Calculated properties

ωB97X-D3(BJ) run on post-reaction complex of the ligand exchange ZrCl4 + Zn(C2H5)2 → Zr(C2H5)Cl3 + Zn(C2H5)Cl in the gas phase, in the singlet electronic state finished: Mayer bond order of the additional Cl–Zn bond between the two reactants = 0.48, Hirshfeld fragment charge (first reactant) = -0.21 e